First-principles data

amorphous HfO2 with 6.7 OH per 100 Å² of surface, tris(cyclopentadienyl)lanthanum adsorbed, 1.19 nm² cell | r²SCAN+rVV10 (remark: one patch of a glass that a learned potential made) | minimum La(molecule)–O(surface) distance 2.62 angstrom | adsorption-induced elongation of the molecule's longest-stretched La-C bond 4 % | net molecular charge in the adsorbed state (Bader partitioning) -0.03 e
clean W(110), reaction HfCp2Me2 → Hf(C5H5)2Me* + Me* (HfCp2Me2 = bis(cyclopentadienyl)dimethylhafnium) at a full inhibitor layer of butanethiol (bound by BuSH → C4H9S* + ½ H2; 6.1 per nm²), less one molecule per cell,, 1.48 nm² cell | rev-vdW-DF2//r²SCAN+rVV10 (remark: not checked against measurements; from a constrained structure, not a true saddle; the reference layer relaxed to a lower form) | transition-state level, with the zero of energy at the separated reactants 4.15 eV | activation barrier from the adsorbed state 4.67 eV
bare TiN(100), reaction [C11H19O2]* + Ru(EtCp)2 → EtCp* + [C11H19O2]Ru(EtCp)* (Ru(EtCp)2 = bis(ethylcyclopentadienyl)ruthenium) at a full inhibitor layer of 2,2,6,6-tetramethyl-3,5-heptanedione (enol) (bound by Hthd → C11H19O2* + ½ H2; 1.7 per nm²), less one molecule per cell,, 1.78 nm² cell | rev-vdW-DF2//r²SCAN+rVV10 (remark: not checked against measurements; from a constrained structure, not a true saddle; its electronic state is in doubt) | transition-state level, with the zero of energy at the separated reactants 4.42 eV | activation barrier from the adsorbed state 5.59 eV
(101) face of α-cristobalite (SiO2) bearing 4.9 single silanol groups per square nanometer, reaction O-H* + Mo(PhEt)2 → O-Mo(PhEt)(PhEt·H)* (Mo(PhEt)2 = bis(ethylbenzene)molybdenum), 1.63 nm² cell | HSE06-D3(BJ)//r²SCAN+rVV10 (remark: not checked against measurements) | ΔE_rxn (separated reactants → adsorbed products) -0.53 eV
clean Cu(111), tricarbonyl(1,3-cyclohexadiene)ruthenium adsorbed on a full inhibitor layer of acetylacetone (enol) (bound by Hacac → C5H7O2* + ½ H2; 2.7 per nm²), 1.48 nm² cell | r²SCAN+rVV10 (remark: the inhibitors move aside, over an unknown barrier) | minimum interatomic distance between C of the adsorbed molecule and H of the inhibitor layer 2.57 angstrom | vertical position of the precursor's Ru atom relative to the topmost non-hydrogen atom of the unperturbed layer, positive above 1.5 angstrom | net molecular charge in the adsorbed state (Bader partitioning) -0.08 e